With hybrid DFT (HSE06), we obtain for Li2ZnF4 (space group C2/m) a computed bandgap energy of 7.63 eV.

With DFT (r2SCAN), we obtain for ZrCuGe (space group Pnma) a computed bandgap energy of 0.00 eV.

With hybrid DFT (HSE06), we obtain for Ti₂Ga₂La₈O₁₉ (space group P-1, No. 2) a computed bandgap energy of 5.40 eV.

Calculations on ZnMg₂P₂ (space group P3m1, No. 156) with hybrid DFT (HSE06) yield a computed bandgap energy of 1.60 eV.

With DD-r2SCANH with spin-orbit coupling, we obtain for AlGaAg₂Te₄ (space group I-4, No. 82) a computed bandgap energy of 1.62 eV.

With DFT (r2SCAN), we obtain for CeSiO4 (space group I41/amd) a computed bandgap energy of 1.85 eV.

With hybrid DFT (HSE06), we obtain for HfCs₂O₃ (space group Cmcm, No. 63) a computed bandgap energy of 5.54 eV.

With hybrid DFT (HSE06), we obtain for TlPrS2 (space group R-3m) (remark: 4f levels left out) a computed bandgap energy of 2.15 eV.

Calculations on BiCu₄Al₃S₈O₃₂ (space group C2/m, No. 12) with r2SCANh yield a computed bandgap energy of 3.67 eV.

With DFT (PBEsol), we obtain for LaTi7Ta8C16 (space group P-1) a computed bandgap energy of 0.00 eV.

With GW (G0W0 from r2SCAN), we obtain for SnCa₃Se₄ (space group R-3m, No. 166) (start: r²SCAN) a computed bandgap energy of 2.50 eV.

With an optimally tuned hybrid with spin-orbit coupling, we obtain for Ba₂P₂Se₆ (space group P2₁/c, No. 14) a computed bandgap energy of 3.82 eV.